Calculated properties

DFT (LDA) predicts that In<sub>Mg</sub> in GaMg [Cmcm, No. 63] (sublattice concentration 1/12) has a density of electronic states g(E) within roughly 0.4 eV on either side of the Fermi level of 0.289 states/eV per atom.
DFT-r2SCAN predicts that W<sub>Mn</sub> in AlMn<sub>2</sub>B<sub>2</sub> MAB phase (sublattice concentration 1/10) has a density of electronic states g(E) within roughly 0.4 eV on either side of the Fermi level of 0.418 states/eV per atom, a spin polarization near E<sub>F</sub> of 27.53 %, a M<sub>tot</sub> per cell of 3.725 Bohr magnetons and a largest local magnetic moment (spin contribution) of 1.085 Bohr magnetons.
MS1 gives Pd<sub>Pt</sub><sup>0</sup> in Pd<sub>7</sub>Pt<sub>2</sub> [P-62m, No. 189] (27-site supercell) a density of electronic states g(E) within roughly 0.4 eV on either side of the Fermi level of 1.637 states/eV per atom.
r2SCAN+rVV10 gives NiMoV<sub>2</sub> [P4/mmm, No. 123] a density of electronic states g(E) within roughly 0.4 eV on either side of the Fermi level of 1.158 states/eV per atom.
DFT-PBEsol gives V<sub>Ti</sub><sup>0</sup> (3-fold site) in PtTi<sub>3</sub>C<sub>2</sub> [P6<sub>3</sub>/mmc, No. 194] (48-site supercell) a density of electronic states g(E) within roughly 0.4 eV on either side of the Fermi level of 0.517 states/eV per atom.
DFT-r2SCAN gives Ga<sub>W</sub> in Rh<sub>3</sub>W [P6<sub>3</sub>/mmc, No. 194] (25% Ga substitution) a density of electronic states g(E) within roughly 0.4 eV on either side of the Fermi level of 0.743 states/eV per atom.
DFT-HSE06 predicts that Ga<sub>4</sub>AgAu<sub>3</sub>Ba<sub>2</sub> [C222, No. 21] has a density of electronic states g(E) within roughly 0.4 eV on either side of the Fermi level of 0.460 states/eV per atom.
DFT (LDA) gives Au<sub>6</sub>La<sub>5</sub>Ca [C2/m, No. 12] a density of electronic states g(E) within roughly 0.4 eV on either side of the Fermi level of 0.870 states/eV per atom.
r2SCAN+rVV10 predicts that Nb<sub>Mo</sub><sup>0</sup> in MoNbO<sub>4</sub> [I-4m2, No. 119] (30-site supercell) has a density of electronic states g(E) within roughly 0.4 eV on either side of the Fermi level of 0.189 states/eV per atom.
DFT-r2SCAN predicts that Ir<sub>Rh</sub> in Heusler Ga<sub>2</sub>RhLi (sublattice concentration 1/8) has a density of electronic states g(E) within roughly 0.4 eV on either side of the Fermi level of 0.361 states/eV per atom.
BEEF-vdW gives V<sub>Ti</sub><sup>0</sup> (site 2 of 2) in ordered Zr<sub>0.5</sub>Ti<sub>1.5</sub>N [Amm2, No. 38] (24-site supercell) a density of electronic states g(E) within roughly 0.4 eV on either side of the Fermi level of 0.646 states/eV per atom.
r2SCAN+rVV10 predicts that TiV3Ru8Ni4 [I4/mmm] has a density of electronic states g(E) within roughly 0.4 eV on either side of the Fermi level of 0.801 states/eV per atom and an E<sub>mix</sub> (ref. VRu<sub>2</sub>Ni and TiRu<sub>2</sub>Ni, both P4/mmm) of -1.730 meV atom⁻¹.